Crystal & Case & Theory & Remark & Result \\
\hline
an O vacancy in amorphous InGaZnO4 of low density (4.75 g/cm³) & 168-atom sample no. 4, Fermi level at the conduction band minimum, against ½O2 & DD-PBE0 & a learned potential made the glass; not checked against measurements; corrected for the glass's own relaxation & formation energy at the most stable site in charge state 0 2.58 eV \\
an O vacancy in amorphous In-Zn oxide (In:Zn = 1:5) & mean over samples, Fermi level at the conduction band minimum, against ½O2 & r²SCAN & a learned potential made the glass; not checked against measurements & formation energy at the most stable site in charge state +2 1.62 eV; formation energy at the most stable site in charge state 0 2.73 eV \\
an O vacancy in amorphous In-Ga oxide (In:Ga = 2:1) & 180-atom sample no. 3, Fermi level at the conduction band minimum, against ½O2 & HSE & a learned potential made the glass; not checked against measurements & formation energy at the most stable site in charge state +2 1.11 eV; formation energy at the most stable site in charge state 0 1.84 eV \\
oxygen vacancy (V_O) in a-Ga₂O₃ & number of atoms: 180, sample index: 7, Fermi level: CBM, reference: ½O₂ & HSE06 (relaxed in HSE06) & a learned potential made the glass; not checked against measurements & formation energy at the most stable site in charge state +2 3.29 eV \\
V_O defect in amorphous In-Zn oxide, In/Zn = 1/1 & number of atoms: 162, sample index: 3, Fermi level: CBM, reference: ½O₂ & HSE & a learned potential made the glass; not checked against measurements & formation energy at the most stable site in charge state +2 1.25 eV; formation energy at the most stable site in charge state 0 2.59 eV \\
O-site vacancy in amorphous quaternary In–Ga–Zn–O, In:Ga:Zn = 2:3:1 & mean over samples, Fermi level at the conduction band minimum, against ½O₂ & DD-PBE0 & a learned potential made the glass; not checked against measurements & formation energy at the most stable site in charge state +2 2.98 eV; formation energy at the most stable site in charge state 0 2.51 eV \\
H interstitial in amorphous In-Ga-Zn-O (In:Ga:Zn = 2:1:2) & number of atoms: 161, sample index: 4, Fermi level: CBM, reference: ½H₂ & HSE06 (relaxed in HSE06) & a learned potential made the glass; not checked against measurements; includes a lasting rearrangement of the glass & E_form at the most stable site (OH beside 2 trapped e⁻, q = -1) 0.09 eV \\
O-site vacancy in amorphous quaternary In–Ga–Zn–O, In:Ga:Zn = 1:3:6 & number of atoms: 154, sample index: 5, Fermi level: CBM, reference: ½O₂ & HSE & a learned potential made the glass; not checked against measurements & formation energy at the most stable site in charge state +2 2.56 eV; formation energy at the most stable site in charge state 0 2.50 eV \\
H interstitial in amorphous In-Ga-Zn-O (In:Ga:Zn = 3:1:1) & number of atoms: 168, sample index: 8, Fermi level: CBM, reference: ½H₂ & HSE06 (relaxed in HSE06) & a learned potential made the glass; not checked against measurements & formation energy at the most stable site in charge state +1 -1.53 eV; formation energy at the most stable site in charge state -1 (hydride only at charge -1) 1.08 eV; E_form at the most stable site (OH beside 2 trapped e⁻, q = -1) 0.20 eV \\
V_O defect in amorphous Ga-Zn oxide, Ga/Zn = 2/1 & number of atoms: 168, sample index: 8, Fermi level: CBM, reference: ½O₂ & DD-PBE0 & a learned potential made the glass; not checked against measurements & formation energy at the most stable site in charge state 0 2.69 eV \\
O-site vacancy in amorphous quaternary In–Ga–Zn–O, In:Ga:Zn = 2:1:3 & number of atoms: 162, sample index: 3, Fermi level: CBM, reference: ½O₂ & HISS & a learned potential made the glass; not checked against measurements & formation energy at the most stable site in charge state 0 3.18 eV \\
an O vacancy in amorphous In-Ga oxide (In:Ga = 3:1) & 180-atom sample no. 7, Fermi level at the conduction band minimum, against ½O2 & HISS & a learned potential made the glass; not checked against measurements & formation energy at the most stable site in charge state +2 2.38 eV; formation energy at the most stable site in charge state 0 2.70 eV \\